First-principles data

According to r2SCAN molecular dynamics, the recoil ejection of SiH from the surface of hydrogen-terminated silicon (100) in the 2×1 reconstruction (one H at each end of every dimer) (kick 25° from the outward normal at a random open azimuth to the group SiH as a whole, which has 3 Si-Si bonds to the surface and whose Si lies 1.39 Å below the highest atom, 1.18 nm² cell at 0 K, one trajectory after a recoil of 9.44 eV) has a SiH kinetic energy perpendicular to the surface at 8.13 fs of 6.62 eV, a SiH kinetic energy perpendicular to the surface at 15.65 fs of 4.70 eV, a SiH kinetic energy perpendicular to the surface at 26.82 fs of 2.49 eV, a SiH kinetic energy perpendicular to the surface at 39.85 fs of 1.37 eV, a SiH kinetic energy perpendicular to the surface at 60.15 fs of 0.59 eV and a SiH kinetic energy perpendicular to the surface at 88.4 fs of 0.38 eV.